compound & space group & method & largest atomic moment [μB] & magnetisation [T] & size of the spin polarisation at Fermi level [%] & lead of parallel spins over the best other order [meV per magnetic atom] \\
\hline
La1 Mn3 O12 V4 & Im-3 & r²SCAN & 3.61 & 1.13 & 100 & 13 \\